First-principles data

PBE run on Li3As in Fm-3m, No. 225, neutral vacant Li site (next to 4 As and 4 Li), Li-rich environment, 64 atoms per supercell finished: formation energy E_f = 0.56 eV
LDA run on TiAl2 in Cmmm, No. 65, neutral vacant Ti site, Ti-rich environment, 36 atoms per supercell (remark: doubtful: it includes the strain energy of another functional's geometry) finished: formation energy E_f = 2.26 eV
PBE+D3 run on SiGe5N8 in I-4, neutral Si-on-Ge antisite (site 2 of 2), 28-atom cell, from the pure elements (remark: doubtful: it includes the strain energy of another functional's geometry) finished: formation energy E_f = -2.81 eV
PBEsol run on Mg4HfN4 in P-43m, No. 215, neutral N interstitial, vs. pure elements, 36 atoms/cell finished: formation energy E_f = 1.62 eV
SevenNet-0+D3(BJ) (machine-learned potential) run on ilmenite-type LiNbO3 in R-3, No. 148, neutral Nb interstitial, vs. pure elements, 40 atoms/cell finished: formation energy E_f = 1.02 eV
PBE run on Ca2Ge in I4/mmm, No. 139, neutral Ge interstitial, 24-atom supercell at +1.5% equibiaxial strain parallel to (001), Ca-rich growth conditions finished: formation energy E_f = 2.06 eV
PW91 run on Ru2Si in Pnma, neutral Ru vacancy (site 2 of 2), 24-atom cell, Ru-rich (remark: doubtful: it includes the strain energy of another functional's geometry) finished: formation energy E_f = 1.28 eV
PBEsol run on Li4Mg2SiSn in Cmm2, No. 35, neutral vacant Si site, vs. pure elements, 32 atoms/cell finished: formation energy E_f = 1.77 eV
r2SCAN+D4 run on InGa3TeSe3 in P3m1, No. 156, neutral Ga antisite on the In site, (0001) biaxial strain ε = -0.75% (indexed on the ordered crystal's axes), 32 atoms per cell, elemental reference states (remark: doubtful: it includes the strain energy of another functional's geometry) finished: formation energy E_f = -0.11 eV
PBE run on Pb3C2Ge in P3m1, No. 156, neutral vacant Pb site (next to 1 C), vs. pure elements, 24 atoms/cell finished: formation energy E_f = -0.38 eV
MACE-MPA-0 (machine-learned potential) run on Lu2FeAl3 in R-3m, No. 166, neutral vacant Al site, vs. pure elements, 24 atoms/cell finished: formation energy E_f = 2.14 eV
MACE-MPA-0 (machine-learned potential) run on Pb3SiC2, neutral Pb-on-Si antisite in a sheet, 24-atom cell, from the pure elements finished: formation energy E_f = 0.89 eV